Computed values

When CeZr2GeO8 [I-42m] is calculated with r2SCAN, the Ge–O nearest-neighbor distance is 1.78 angstrom, the Zr–O nearest-neighbor distance is 2.05 angstrom and the Ce–O nearest-neighbor distance is 2.33 angstrom. When CsFeNaO$_{3}$ [Cmcm] is calculated with r2SCAN+U, the Fe–O nearest-neighbor distance is 1.81 angstrom, the Na–O nearest-neighbor distance is 2.38 angstrom and the Cs–O nearest-neighbor distance is 2.86 angstrom. When B$_{12}$Th [Fm-3m] is calculated with r2SCAN, the d$_{NN}$(B–B) is 1.75 angstrom and the Th–B nearest-neighbor distance is 2.83 angstrom. We ran r2SCAN+U on O$_{9}$Pb$_{2}$V$_{3}$ [P1] and found that its V–O nearest-neighbor distance is 1.65 angstrom and its Pb–O nearest-neighbor distance is 2.36 angstrom. We ran r2SCAN+rVV10 on Ba$_{7}$SeTe$_{5}$ [Cmcm] and found that its Ba–Te nearest-neighbor distance is 3.39 angstrom and its Ba–Se nearest-neighbor distance is 3.42 angstrom. When Li3Sc2USe6 [C2/m] is calculated with r2SCAN, the Li–Se nearest-neighbor distance is 2.70 angstrom, the Sc–Se nearest-neighbor distance is 2.74 angstrom and the U–Se nearest-neighbor distance is 2.90 angstrom. We ran r2SCAN on AlPd$_{2}$SrZn [I-4m2] and found that its Pd–Al nearest-neighbor distance is 2.54 angstrom, its Pd–Zn nearest-neighbor distance is 2.54 angstrom and its Sr–Pd nearest-neighbor distance is 3.30 angstrom. When AuCu$_{6}$Pd [P4/mmm] is calculated with r2SCAN, the d$_{NN}$(Cu–Cu) is 2.59 angstrom, the Pd–Cu nearest-neighbor distance is 2.59 angstrom and the Cu–Au nearest-neighbor distance is 2.62 angstrom.